Computed values

Calculations on orthorhombic Al4AuRhY2 in Amm2, No. 38 with r²SCAN yield an Y 4d orbital occupancy per atom of 2.1, a centroid of the occupied Y 4d PDOS (EF = 0) of -2.30 eV, a Rh 4d orbital occupancy per atom of 8.5, a centroid of the occupied Rh 4d PDOS (EF = 0) of -2.73 eV, an Au 5d orbital occupancy per atom of 9.5 and a centroid of the occupied Au 5d PDOS (EF = 0) of -5.95 eV.
Calculations on tetragonal Pd4MgSr2P3 in P-4m2, No. 115 with r²SCAN yield a Pd 4d orbital occupancy per atom of 9.4, a centroid of the occupied Pd 4d PDOS (EF = 0) of -3.54 eV, a P 3p orbital occupancy per atom of 4.1 and a centroid of the occupied P 3p PDOS (EF = 0) of -3.71 eV.
Calculations on monoclinic RhTl2F8 in C2/m, No. 12 with r²SCAN yield a F 2p orbital occupancy per atom of 5.5 and a centroid of the occupied F 2p PDOS (EF = 0) of -4.97 eV.
Calculations on tetragonal In2IrLaTe in P4/mmm, No. 123 with r2SCAN+rVV10 yield a La 5d orbital occupancy per atom of 2.0, a centroid of the occupied La 5d PDOS (EF = 0) of -3.10 eV, a La 4f orbital occupancy per atom of 0.3, a centroid of the occupied La 4f PDOS (EF = 0) of -1.96 eV, an Ir 5d orbital occupancy per atom of 8.0 and a centroid of the occupied Ir 5d PDOS (EF = 0) of -2.91 eV.
Calculations on tetragonal AlBiSr2O6 in I4/m, No. 87 with r²SCAN yield a Bi 6s orbital occupancy per atom of 0.9, a DOS-weighted average of E − E_VBM over occupied Bi 6s states of -9.08 eV, a Bi 6p orbital occupancy per atom of 1.1, a DOS-weighted average of E − E_VBM over occupied Bi 6p states of -4.37 eV, an Al 3p orbital occupancy per atom of 0.7 and a DOS-weighted average of E − E_VBM over occupied Al 3p states of -3.64 eV.
With r²SCAN, we obtain for monoclinic Co2La2Si2C in C2/m, No. 12 a La 5d orbital occupancy per atom of 2.2, a La 4f orbital occupancy per atom of 0.2, a centroid of the occupied La 4f PDOS (EF = 0) of -1.96 eV, a Co 3d orbital occupancy per atom of 7.8, a centroid of the occupied Co 3d PDOS (EF = 0) of -2.51 eV and a Si 3p orbital occupancy per atom of 2.9.
With r²SCAN, we obtain for Cu3Au-type PbPd3 a Pd 4d orbital occupancy per atom of 9.4, a centroid of the occupied Pd 4d PDOS (EF = 0) of -2.38 eV, a Pb 6s orbital occupancy per atom of 1.6, a centroid of the occupied Pb 6s PDOS (EF = 0) of -8.52 eV, a Pb 6p orbital occupancy per atom of 2.3 and a centroid of the occupied Pb 6p PDOS (EF = 0) of -3.86 eV.
With r²SCAN, we obtain for tetragonal Ru4CaGe6 in I-42m, No. 121 a Ru 4d orbital occupancy per atom of 7.5, a centroid of the occupied Ru 4d PDOS (EF = 0) of -2.28 eV, a Ge 4s orbital occupancy per atom of 1.5, a centroid of the occupied Ge 4s PDOS (EF = 0) of -8.30 eV, a Ge 4p orbital occupancy per atom of 2.6 and a centroid of the occupied Ge 4p PDOS (EF = 0) of -2.91 eV.
Calculations on tetragonal Ir3NiSr2Sb4 in P-4m2, No. 115 with r²SCAN yield a Sb 5p orbital occupancy per atom of 3.6 and a centroid of the occupied Sb 5p PDOS (EF = 0) of -3.97 eV.
With r²SCAN, we obtain for orthorhombic AgZr2C in Cmcm, No. 63 a Zr 4d orbital occupancy per atom of 2.9, a centroid of the occupied Zr 4d PDOS (EF = 0) of -2.33 eV, an Ag 4d orbital occupancy per atom of 9.7, a centroid of the occupied Ag 4d PDOS (EF = 0) of -5.01 eV, a C 2p orbital occupancy per atom of 3.3 and a centroid of the occupied C 2p PDOS (EF = 0) of -3.09 eV.
Calculations on EuPdTl2 in Cmcm with r²SCAN yield a Eu 5d orbital occupancy per atom of 1.5, a centroid of the occupied Eu 5d PDOS (EF = 0) of -3.23 eV, a Eu 4f orbital occupancy per atom of 6.9, a centroid of the occupied Eu 4f PDOS (EF = 0) of -0.38 eV, a Pd 4d orbital occupancy per atom of 9.3 and a centroid of the occupied Pd 4d PDOS (EF = 0) of -2.97 eV.
With r²SCAN, we obtain for hexagonal Al3Cu2IrY3 in P-62m, No. 189 an Al 3p orbital occupancy per atom of 2.4 and a centroid of the occupied Al 3p PDOS (EF = 0) of -2.72 eV.
With r2SCAN+rVV10, we obtain for Th6BCl15 in Im-3m a Th 6d orbital occupancy per atom of 2.2, a centroid of the occupied Th 6d PDOS (EF = 0) of -4.02 eV, a Th 5f orbital occupancy per atom of 0.5, a centroid of the occupied Th 5f PDOS (EF = 0) of -3.66 eV, a B 2p orbital occupancy per atom of 2.4 and a centroid of the occupied B 2p PDOS (EF = 0) of -1.69 eV.
Calculations on BaFe(PO4)2 in C2/m with r2SCAN+U yield an O 2p orbital occupancy per atom of 5.0 and a centroid of the occupied O 2p PDOS (EF = 0) of -2.76 eV.
Calculations on tetragonal Sn2CuPtLa in P4/nmm, No. 129 with r²SCAN yield a Cu 3d orbital occupancy per atom of 9.7, a centroid of the occupied Cu 3d PDOS (EF = 0) of -3.18 eV, a Sn 5s orbital occupancy per atom of 1.4, a centroid of the occupied Sn 5s PDOS (EF = 0) of -7.83 eV, a Sn 5p orbital occupancy per atom of 2.9 and a centroid of the occupied Sn 5p PDOS (EF = 0) of -3.13 eV.
Calculations on AgC3O2N4H3 in P-1 with r2SCAN+rVV10 yield an Ag 4d orbital occupancy per atom of 9.9, a DOS-weighted average of E − E_VBM over occupied Ag 4d states of -1.63 eV, a C 2p orbital occupancy per atom of 2.3, a DOS-weighted average of E − E_VBM over occupied C 2p states of -6.34 eV, an O 2p orbital occupancy per atom of 4.7 and a DOS-weighted average of E − E_VBM over occupied O 2p states of -3.83 eV.
With r2SCAN+rVV10, we obtain for C6H6N10O8 in P-1 a C 2p orbital occupancy per atom of 2.2, a DOS-weighted average of E − E_VBM over occupied C 2p states of -5.31 eV, a H 1s orbital occupancy per atom of 0.5, a DOS-weighted average of E − E_VBM over occupied H 1s states of -7.70 eV, an O 2p orbital occupancy per atom of 4.4 and a DOS-weighted average of E − E_VBM over occupied O 2p states of -3.70 eV.
Calculations on monoclinic RhBa4Sb in C2/c, No. 15 with r²SCAN yield a Sb 5p orbital occupancy per atom of 4.9 and a centroid of the occupied Sb 5p PDOS (EF = 0) of -2.20 eV.
With r²SCAN, we obtain for Ba3CaTi2O8 in P-3m1 a Ba 5p orbital occupancy per atom of 5.9, a DOS-weighted average of E − E_VBM over occupied Ba 5p states of -10.46 eV, a Ti 3d orbital occupancy per atom of 2.2, a DOS-weighted average of E − E_VBM over occupied Ti 3d states of -1.87 eV, an O 2p orbital occupancy per atom of 5.1 and a DOS-weighted average of E − E_VBM over occupied O 2p states of -1.21 eV.
Calculations on tetragonal Au2Rb4Cs2O in I4/mmm, No. 139 with r²SCAN yield an O 2p orbital occupancy per atom of 5.4 and a centroid of the occupied O 2p PDOS (EF = 0) of -2.42 eV.
With r2SCAN+rVV10, we obtain for Ba5InSe6 in C2/m a Ba 5p orbital occupancy per atom of 6.0, a DOS-weighted average of E − E_VBM over occupied Ba 5p states of -12.98 eV, an In 5s orbital occupancy per atom of 1.5, a DOS-weighted average of E − E_VBM over occupied In 5s states of -3.95 eV, an In 5p orbital occupancy per atom of 1.4 and a Se 4p orbital occupancy per atom of 5.3.
With r2SCAN+rVV10, we obtain for monoclinic Cd2Tl5Cl12 in C2/m, No. 12 a Tl 6s orbital occupancy per atom of 1.7, a centroid of the occupied Tl 6s PDOS (EF = 0) of -3.67 eV, a Tl 6p orbital occupancy per atom of 0.9, a Cd 4d orbital occupancy per atom of 10, a centroid of the occupied Cd 4d PDOS (EF = 0) of -7.42 eV and a Cl 3p orbital occupancy per atom of 5.5.
Calculations on monoclinic Al3Mo4Y2C3 in C2/c, No. 15 with r²SCAN yield an Y 4d orbital occupancy per atom of 2.2, a centroid of the occupied Y 4d PDOS (EF = 0) of -2.66 eV, a Mo 4d orbital occupancy per atom of 5.1, a centroid of the occupied Mo 4d PDOS (EF = 0) of -3.08 eV, an Al 3p orbital occupancy per atom of 2.3 and a centroid of the occupied Al 3p PDOS (EF = 0) of -2.96 eV.
Calculations on monoclinic WRbOBr4 in C2/m, No. 12 with r2SCAN+U+rVV10 yield a Rb 4p orbital occupancy per atom of 6.0, a DOS-weighted average of E − E_VBM over occupied Rb 4p states of -9.67 eV, a W 5d orbital occupancy per atom of 3.6, a DOS-weighted average of E − E_VBM over occupied W 5d states of -3.73 eV, an O 2p orbital occupancy per atom of 4.8 and a DOS-weighted average of E − E_VBM over occupied O 2p states of -4.49 eV.